Calculated properties

crystal, method, nearest-neighbor Cu distance at the saddle point of the minimum-barrier hop [Å], elevation above the unadsorbed surface's outermost atom at the activated state of the easiest hop [Å], Bader charge at the saddle point of the lowest-barrier hop [e], absolute Hirshfeld spin moment of the adatom at the saddle point of the easiest hop [μB]
a single Mn adatom on Cu(100) under 1.5% of biaxial compression, r²SCAN+rVV10, 2.40, 1.98, 0.53, 4.96